Task: estimate the r2SCAN meta-GGA result for Ag4CuInSn2 (space group Pm) (-1% biaxial strain in the (010) plane).
Answer: density of electronic states g(E) within roughly 0.2 eV on either side of the Fermi level 0.286 states/eV per atom and mean in-plane stress σ∥ (positive = tensile) -0.883 GPa